When Au$_{2}$MgPbSn$_{2}$ (No. 160) is calculated with LDA, the density of states N(E) averaged over approximately E$_{F}$ ± 0.4 eV is 0.402 states/eV per atom.
We ran PBE on a neutral Cu$_{i}$ center in Br$_{2}$PRbTi (No. 187) (supercell size: 35 atoms) and found that its density of states N(E) averaged over approximately E$_{F}$ ± 0.4 eV is 0.317 states/eV per atom.
When β-AlNi is calculated with PBEsol, the density of states N(E) averaged over approximately E$_{F}$ ± 0.4 eV is 0.417 states/eV per atom.
We ran PBE on NiSiV (No. 216) (remark: doubtful) and found that its density of states N(E) averaged over approximately E$_{F}$ ± 0.4 eV is 0.985 states/eV per atom and its spin polarisation near the Fermi level is 69.92 %.
We ran r2SCAN on a neutral V$_{Hf}$ center (site 1 of 2) in Hf$_{2}$MoO$_{10}$W (No. 8) (supercell size: 28 atoms) (remark: doubtful: the average over energy may be far from the value at the Fermi level itself, and can even change the other way) and found that its density of states N(E) averaged over approximately E$_{F}$ ± 0.4 eV is 0.026 states/eV per atom.
We ran r2SCAN on a Pd$_{Ir}$ center (site 2 of 5) in Al$_{8}$Co$_{3}$Ir$_{5}$ (No. 38) (20% Pd substitution) and found that its density of states N(E) averaged over approximately E$_{F}$ ± 0.4 eV is 0.342 states/eV per atom.
When an In$_{Sn}$ center in NbS$_{6}$Sn$_{2}$ (No. 164) (12.5% In substitution) is calculated with PBE, the density of states N(E) averaged over approximately E$_{F}$ ± 0.4 eV is 0.330 states/eV per atom.
When α-Zr (11$\bar{2}$0) (No. 194) (d$_{slab}$ = 6.4 Å) is calculated with LDA (remark: doubtful: the cells may differ in a second way, such as a distortion that only some of them made, so their differences needn't come from the stated change), the density of states N(E) averaged over approximately E$_{F}$ ± 0.4 eV is 1.436 states/eV per atom.